DFT results

[r2SCAN meta-GGA] Zr4VZn3 in P4/mmm: relative change in magnetic moment per unit volumetric strain, (dM/M)/(dV/V) = 0.82, B = 112 GPa
[r2SCAN meta-GGA] Cu6CoGeS8 in F-43m: relative change in magnetic moment per unit volumetric strain, (dM/M)/(dV/V) = 1.60, B = 86.8 GPa